Simulation summary

Formula; Space group; Theory; Result
RbYTe2; R-3m; PBEsol; cell volume per atom 35.9 A^3/atom
LaAlGe (lanthanum aluminum germanide); P4/nmm; r2SCAN; N(E) within ~0.2 eV of E_F 0.598 states/eV per atom